Calculated properties

compound	theory	remark	std. dev. of ΔEr among sites (O vacancy filling, reactant ½N2, charge state +2 to -1, Fermi level at the CB minimum) [eV]
amorphous indium gallium oxide (3:1 In:Ga) with one O replaced by N	DD-PBE0	a learned potential made the glass; not checked against measurements, and a related check on crystals missed	0.69